DFT results

Q: What does hybrid DFT (HSE06) give for C$_{12}$H$_{21}$NO$_{3}$S (P2$_{1}$, No. 4)?
A: The calculated direct gap E$_{g}$^dir is 6.17 eV and the calculated band gap with SOC is 6.17 eV.

Task: estimate the DFT (r2SCAN) result for ZrCu6Ga6 (Immm).
Answer: width of the energy range where the principal components of Re ε differ in sign 0.00 eV and mean interband ε″ (800–2500 nm) 38